Computed values

compound & space group & observed & theory & remark & result \\
\hline
SnF$_2$ & Fm$\bar{3}$m & SnF2 (monoclinic, C2/c): shear modulus = 12.06 GPa (single crystal, 293 K, Hill average of single-crystal constants, ultrasonic pulse), Poisson's ratio = 0.216 (single crystal, 293 K, Hill average of single-crystal constants, ultrasonic pulse) & PBE & - & isotropic shear modulus μ (Hill approximation) 15.68 GPa; modulus of elasticity (Hill average) 43.87 GPa; elastic stiffness coefficient c$_{11}$ 102.6 GPa; elastic stiffness coefficient c$_{12}$ 57.07 GPa; elastic stiffness coefficient c$_{44}$ 12.16 GPa; VRH Poisson's ratio 0.399 \\
Li3InGa & R3m & - & PET-OMat-S (machine-learned potential) & - & isotropic shear modulus μ (Hill approximation) 25.98 GPa; modulus of elasticity (Hill average) 62.31 GPa; elastic stiffness coefficient c$_{11}$ 83.64 GPa; elastic stiffness coefficient c$_{12}$ 14.05 GPa; elastic stiffness coefficient c$_{13}$ 7.44 GPa; elastic stiffness coefficient c$_{33}$ 85.67 GPa \\
Fe$_2$TeSO$_8$F$_2$ & C2 & - & SevenNet-0 (machine-learned potential) & not the ground state & isotropic shear modulus μ (Hill approximation) 29.06 GPa; modulus of elasticity (Hill average) 71.65 GPa; highest Gamma-point phonon wavenumber of the calculated cell 1013 cm^-1; mixing enthalpy with respect to C2/c FeTeO$_4$F and C2/c FeSO$_4$F 16.75 meV per atom; VRH Poisson's ratio 0.233; v$_L$ (polycrystal) 4.668 km s⁻¹ \\
HP3-SiS$_2$ & - & - & SevenNet-l3i5+D3(BJ) (machine-learned potential) & - & isotropic shear modulus μ (Hill approximation) 19.42 GPa; modulus of elasticity (Hill average) 47.20 GPa; elastic stiffness coefficient c$_{11}$ 49.20 GPa; elastic stiffness coefficient c$_{12}$ 1.38 GPa; elastic stiffness coefficient c$_{13}$ 29.86 GPa; elastic stiffness coefficient c$_{33}$ 57.54 GPa \\
corundum-type In$_2$O$_3$ & - & In2O3 (phase not stated): Young's modulus = 160.03 GPa (film, 298 K, crystallised by plasma bombardment at -800 V bias, on glass, 30 nm indentation depth, nanoindentation) & PBEsol+D3(BJ) & - & isotropic shear modulus μ (Hill approximation) 60.80 GPa; modulus of elasticity (Hill average) 161.9 GPa; elastic stiffness coefficient c$_{11}$ 277.8 GPa; elastic stiffness coefficient c$_{12}$ 151.9 GPa; elastic stiffness coefficient c$_{13}$ 108.1 GPa; elastic stiffness coefficient c$_{33}$ 192.2 GPa \\
ScLaBiAlO6 & R3 & - & MACE-MPA-0+D3(BJ) (machine-learned potential) & - & isotropic shear modulus μ (Hill approximation) 78.83 GPa; modulus of elasticity (Hill average) 200.2 GPa; elastic stiffness coefficient c$_{11}$ 283.2 GPa; elastic stiffness coefficient c$_{12}$ 132.5 GPa; elastic stiffness coefficient c$_{13}$ 74.99 GPa; elastic stiffness coefficient c$_{33}$ 206.6 GPa \\
AlGa$_5$N$_6$ & R3 & - & PET-OMat-S (machine-learned potential) & - & isotropic shear modulus μ (Hill approximation) 114.9 GPa; modulus of elasticity (Hill average) 281.7 GPa; elastic stiffness coefficient c$_{11}$ 336.9 GPa; elastic stiffness coefficient c$_{12}$ 105.9 GPa; elastic stiffness coefficient c$_{13}$ 73.04 GPa; elastic stiffness coefficient c$_{33}$ 366.5 GPa \\
Zn3CdS4 & P-43m & - & PBEsol+D3(BJ) & - & isotropic shear modulus μ (Hill approximation) 26.43 GPa; modulus of elasticity (Hill average) 71.43 GPa; mixing enthalpy with respect to F$\bar{4}$3m ZnS and F$\bar{4}$3m CdS 13.97 meV per atom; VRH Poisson's ratio 0.351; v$_L$ (polycrystal) 5.078 km s⁻¹; transverse sound velocity v$_t$ of the polycrystalline aggregate 2.430 km s⁻¹ \\